{"compound": "aluminum-doped germanium (Fd-3m) with a substitutional dopant concentration of 2.0×10²⁰ cm⁻³ (0.463 at.%)", "system": "neutral dopants on a regular lattice, r2SCAN cell of the dopant-free crystal, SOC off, L valley used for the CBM", "method": "LAK on r2SCAN geometries", "remark": "not checked against measurements", "ratio of free-hole concentration to dopant concentration": 1}